Q: What does HISS give for interstitial hydrogen in amorphous indium tin zinc oxide (In:Sn:Zn = 1:1:1) (150-atom sample no. 2, Fermi level at the conduction band minimum, against ½H2) (remark: a learned potential made the glass; not checked against measurements; includes a lasting rearrangement of the glass)?
A: The E_form at the most stable site (OH beside 2 trapped e⁻, q = -1) is -0.43 eV.

Q: What does HISS give for H interstitial in amorphous In-Zn-O (In:Zn = 2:1) (168-atom sample no. 3, Fermi level at the conduction band minimum, against ½H2) (remark: a learned potential made the glass; not checked against measurements)?
A: The formation energy of the charge -1 defect at its most stable site, with only hydrides counted in the -1 state is 0.43 eV.

Q: What does r2SCAN give for interstitial H in amorphous In-Si oxide (In:Si = 5:1) (155-atom sample no. 1, Fermi level at the conduction band minimum, against ½H2) (remark: a learned potential made the glass; not checked against measurements)?
A: The formation energy E^f[X^q] of the lowest-energy site, q = +1 is -1.33 eV and the formation energy of the charge -1 defect at its most stable site, with only hydrides counted in the -1 state is 0.76 eV.

Q: What does HISS give for interstitial hydrogen in amorphous indium gallium magnesium oxide (In:Ga:Mg = 1:1:1) (154-atom sample no. 6, Fermi level at the conduction band minimum, against ½H2) (remark: a learned potential made the glass; not checked against measurements)?
A: The formation energy E^f[X^q] of the lowest-energy site, q = +1 is -0.32 eV and the formation energy of the charge -1 defect at its most stable site, with only hydrides counted in the -1 state is -0.18 eV.

Q: What does HSE06 give for interstitial H in amorphous In-Sn-Zn oxide (In:Sn:Zn = 3:1:2) (145-atom sample no. 5, Fermi level at the conduction band minimum, against ½H2) (remark: a learned potential made the glass; not checked against measurements)?
A: The formation energy E^f[X^q] of the lowest-energy site, q = +1 is -1.51 eV and the formation energy of the charge -1 defect at its most stable site, with only hydrides counted in the -1 state is 1.19 eV.

Q: What does HSE06 (relaxed in HSE06) give for H interstitial in amorphous In-Sn-O (In:Sn = 5:1) (155-atom sample no. 2, Fermi level at the conduction band minimum, against ½H2) (remark: a learned potential made the glass; not checked against measurements)?
A: The formation energy of the charge -1 defect at its most stable site, with only hydrides counted in the -1 state is 0.88 eV.